Simulation summary

r²SCAN run on Hf3O8Sn (space group P1, No. 1) finished: mean electron effective mass = 1.28 electron masses
PBEsol run on AgGaSeS (space group Cc), temperature: 300 finished: lattice thermal conductivity in its best direction at 300 K by the Boltzmann equation in PBEsol = 1.01 W/(m K), mean lattice thermal conductivity with one isotope of each element at 300 K by the Boltzmann equation in PBEsol = 0.90 W/(m K), share of the heat-carrying phonons' scattering that is by four-phonon collisions at 300 K by the Boltzmann equation in PBEsol = 28.0 %, free path beyond which half of the heat is carried at 300 K by the Boltzmann equation in PBEsol = 8.2 nm, lattice thermal conductivity along a at 300 K by the Boltzmann equation in PBEsol = 0.95 W/(m K), lattice thermal conductivity along b at 300 K by the Boltzmann equation in PBEsol = 0.82 W/(m K)
r2SCAN+rVV10 run on cubic OSZr finished: calculated least direct gap = 3.49 eV
an optimally tuned hybrid (PBE-based, with a spin-orbit correction) run on Cd2InLiTe4 (space group I-42m, No. 121) finished: calculated excess of the least direct gap over the band gap, by the optimally tuned hybrid = 0.00 eV
r²SCAN run on Sr3Ni7N4 (space group Immm) finished: density = 5.50 g/cm³, energy above competing phases = 38 meV/atom, cohesive energy = 4.46 eV/atom, states at Fermi level = 0.35 per eV per atom
HSE06, without spin-orbit coupling run on C2Li2 (space group Immm, No. 71) finished: calculated band gap in the photodiode = 4.68 eV
r²SCAN run on Ba3IrN3 (space group P63/m) finished: density = 6.72 g/cm³, energy above competing phases = 52 meV/atom, cohesive energy = 4.56 eV/atom, states at Fermi level = 0.30 per eV per atom
r²SCAN run on MnSn(BO3)2 (space group R-3), (10-14) surface finished: ionization potential = 5.61 eV